MnAu (P4/mmm): theory against experiment

### Lattice constant a
| source | value | notes |
|---|---|---|
| r²SCAN | 3.202 Å | calculated |
| experiment | 3.287 Å | tetragonal |
| experiment | 3.27 Å | tetragonally distorted CsCl type |
| experiment | 3.28 Å | B2, tetragonally deformed |

### Lattice constant c
| source | value | notes |
|---|---|---|
| r²SCAN | 3.211 Å | calculated |
| experiment | 3.14 Å | B2, tetragonally deformed |
| experiment | 3.15 Å | tetragonally distorted CsCl type, phase stable below 600 C |
| experiment | 3.126 Å | tetragonal |